rhombohedral Pd6GeBi [No. 166], biaxially strained by +3% in the (0001) plane, cell otherwise fixed by MACE-MPA-0 (machine-learned potential) -> strain energy 24.04 meV/atom, average in-plane normal stress (+ tensile, − compressive) 7.046 GPa
orthorhombic ordered Ta0.75Nb0.25C [No. 65], uniaxially strained by +1.5% along [001] by PET-OMat-S (machine-learned potential) -> strain energy 3.202 meV/atom, stress along the uniaxial loading direction (positive for tension) 5.919 GPa
monoclinic Ni2PdFe3 [No. 12], ε_biax = -1% in the (001) plane by EAM (force field) -> strain energy 1.964 meV/atom, average in-plane normal stress (+ tensile, − compressive) -2.654 GPa
trigonal ordered Hg0.5Zn0.5S0.5Se0.5 [No. 156], ε_biax = -4.5% in the (0001) plane by SevenNet-0 (machine-learned potential) -> strain energy 27.63 meV/atom, average in-plane normal stress (+ tensile, − compressive) -4.122 GPa
In3Ga2AlN6 [Cm], +0.5% uniaxial strain along [001] by GFN1-xTB (tight binding) -> strain energy 0.097 meV/atom, stress along the uniaxial loading direction (positive for tension) 0.435 GPa
HfTiO4 [Pmmm], +6.75% shear strain between [001] and [100] by PET-OMat-S (machine-learned potential) -> strain energy 16.87 meV/atom, shear stress τ 6.781 GPa
orthorhombic ordered Hf0.25Zr0.75O2 [No. 25], ε_biax = +3% in the (010) plane by PET-OMat-S (machine-learned potential) -> strain energy 14.38 meV/atom, average in-plane normal stress (+ tensile, − compressive) 5.778 GPa
GaTlS2, two-dimensional structure, biaxial strain ε_∥ = +2% by PET-MAD-S 1.6 (machine-learned potential) -> strain energy 5.875 meV/atom, mean normal membrane stress (tension positive) 1.451 N/m
B20 CoSi, ε_biax = +1.5% in the (111) plane by DFT-PBE -> strain energy 5.980 meV/atom, average in-plane normal stress (+ tensile, − compressive) 5.931 GPa
trigonal ordered CdS0.5Te0.5 [No. 156], +1% strain along the [11-20] axis, no transverse cell relaxation by PBE+D3 -> strain energy 0.597 meV/atom, stress along the uniaxial loading direction (positive for tension) 0.642 GPa
trigonal ordered PtS0.25SeTe0.75 [No. 156], ε_biax = +0.75% in the (0001) plane by PBE+D3(BJ) -> strain energy 1.315 meV/atom, average in-plane normal stress (+ tensile, − compressive) 1.334 GPa
orthorhombic Hf2BiKO6 [No. 25], uniaxially strained by -3% along [010] by SevenNet-0 (machine-learned potential) -> strain energy 7.317 meV/atom, stress along the uniaxial loading direction (positive for tension) -5.420 GPa
cubic Ir2TiZn [No. 225], biaxially strained by -2.4% in the (111) plane, cell otherwise fixed by DFT-PBE -> strain energy 30.37 meV/atom, average in-plane normal stress (+ tensile, − compressive) -15.01 GPa
LiNbO3-type ZnGeO3, ε_biax = +2% in the (10-10) plane by PET-OMat-S+D3(BJ) (machine-learned potential) -> strain energy 8.011 meV/atom, average in-plane normal stress (+ tensile, − compressive) 6.429 GPa
monoclinic Hg3Cd2ZnS3Te3 [No. 8], ε_biax = +1% in the (001) plane by DFT (r2SCAN) -> strain energy 1.529 meV/atom, average in-plane normal stress (+ tensile, − compressive) 0.828 GPa
orthorhombic WRuO5 [No. 38], ε_biax = +2.25% in the (010) plane by DFT (r2SCAN) (remark: doubtful) -> strain energy 20.40 meV/atom
orthorhombic Ni7Co2Fe3 [No. 38], +2% strain along the [001] axis, no transverse cell relaxation by DFT-PBEsol (remark: doubtful) -> strain energy 4.718 meV/atom
ordered GeTe0.75S0.25, two-dimensional structure, biaxial strain ε_∥ = +1.6% by PET-OMat-S (machine-learned potential) -> strain energy 3.062 meV/atom, mean normal membrane stress (tension positive) 0.632 N/m
monoclinic ordered Ta1.5Nb0.5O5 [No. 6], ε_biax = +3% in the (100) plane by DFT-PBEsol -> strain energy 33.95 meV/atom, average in-plane normal stress (+ tensile, − compressive) 12.85 GPa
cubic Hf4Zn3SnO12 [No. 204], +2.4% strain along the [110] axis, no transverse cell relaxation by DFT-PBEsol (remark: doubtful) -> strain energy 5.999 meV/atom
Hf2S3Se, sheet, +3% uniaxial strain in its plane, at right angles to a shortest lattice vector by RPBE -> strain energy 7.500 meV/atom, uniaxial stress as force per unit width (positive for tension) 2.043 N/m
rhombohedral TaLi7O6 [No. 146], uniaxially strained by -0.5% along [0001] by MACE-MPA-0 (machine-learned potential) -> strain energy 0.104 meV/atom, stress along the uniaxial loading direction (positive for tension) -0.694 GPa
perovskite CdCsF3, uniaxially strained by +3.6% along [001] by CHGNet 0.3.0+D3(BJ) (machine-learned potential) -> strain energy 4.635 meV/atom, stress along the uniaxial loading direction (positive for tension) 2.024 GPa
CuPt-ordered Ga2AsSb [R3m], +2.4% biaxial strain in the (11-20) plane, other dimensions held by PET-OMat-S (machine-learned potential) -> strain energy 11.40 meV/atom, average in-plane normal stress (+ tensile, − compressive) 2.638 GPa